Simulation summary

Formula & Space group & System & Functional & Result \\
\hline
TiMg2O4 & Pbam & Bi substitutional on Ti (Bi_Ti), substitution level 1/4 & AM05 & theoretical energy gap between occupied and unoccupied states 0.000 eV \\
La2NiCu3Si4 & P-4m2 & - & GGA-PBEsol & mean density of states in a window of roughly ±0.4 eV centred on EF 0.371 states/eV per atom \\
Zr3O & R-3c & S substituting for O, 1 in 8 & GGA-PBEsol & mean density of states in a window of roughly ±0.4 eV centred on EF 0.645 states/eV per atom \\
V3S2 & I4/mmm & - & HSE06+D3(BJ) & theoretical band gap 0.0 eV \\